First-principles data

Q: What does DFT-PBEsol give for the band of the O-H stretch of weakly hydrogen-bonded OH bonded to Si and Zn (one mode per cell) at the reacting site before the step Zn-O-H* + Hf(NMe2)4 → Zn-O-Hf(NMe2)3* + HNMe2 (earlier: ZnMe2 binds at O-H and loses Me as CH4, then H2O replaces the grafted group's Me with OH, releasing CH4) on α-cristobalite SiO2(101) with 4.9 single silanols per nm² (1.6 nm² cell) (remark: such values missed their lab check in r2SCAN+rVV10)?
A: The harmonic frequency ω is 3498 cm⁻¹.